Simulation summary

HSE06 hybrid DFT predicts that N at an interstitial site (Nᵢ) in ordered Mg₀.₁₂₅Zn₀.₈₇₅Se [F4̄3m, no. 216] (ordered alloy) has a distance between N and its nearest neighbor Se in the +1 charge state of 1.72 Å, a distance between N and its nearest neighbor Se in the 0 charge state of 1.83 Å and a distance between N and its nearest neighbor Zn in the -1 charge state of 1.92 Å. r2SCAN+rVV10 gives N at an interstitial site (Nᵢ) in B1 PbSe a distance between N and its nearest neighbor Se in the -1 charge state of 1.87 Å.